DFT results

- (CH3)2NNH2/Mo(110): detailed balance with unit sticking on optB88-vdW//rev-vdW-DF2 (remark: the same calculation in rev-vdW-DF2 missed its lab check on binding energies) log10 of the desorption rate constant in s⁻¹ (200 °C) -0.4, log10 of the desorption rate constant in s⁻¹ (300 °C) 2.7, log10 of the desorption rate constant in s⁻¹ (400 °C) 4.9
- SiBrI<sub>3</sub> adsorbed on the Si-terminated (112) surface of tetragonal MoSi<sub>2</sub>: detailed balance with unit sticking on rev-vdW-DF2 (remark: this method missed its lab check on binding energies) log10 of the desorption rate constant in s⁻¹ (200 °C) 9.0, log10 of the desorption rate constant in s⁻¹ (300 °C) 10.3, log10 of the desorption rate constant in s⁻¹ (400 °C) 11.3